Task: estimate the PET-OMat-S (machine-learned potential) result for calcium yttrium tin sulfide (CaY2SnS6) [P-6m2, hexagonal].
Answer: frequency of the lowest Γ-point optical mode (negative values denote imaginary frequencies) -129.0 cm^-1

Task: estimate the Stillinger-Weber (force field) result for Cd5S3Se2 [R3m] (+2% biaxial strain in the (0001) plane, other dimensions held).
Answer: frequency of the lowest Γ-point optical mode (negative values denote imaginary frequencies) 45.47 cm^-1

Task: estimate the r2SCAN result for barium calcium titanium oxide (BaCaTi2O6) [I-42m, tetragonal].
Answer: frequency of the lowest Γ-point optical mode (negative values denote imaginary frequencies) -138.4 cm^-1

Task: estimate the PBEsol result for GeSi2 [P3m1, trigonal] (under biaxial strain of -2.4% in the (11-20) plane, other dimensions fixed).
Answer: frequency of the lowest Γ-point optical mode (negative values denote imaginary frequencies) 65.00 cm^-1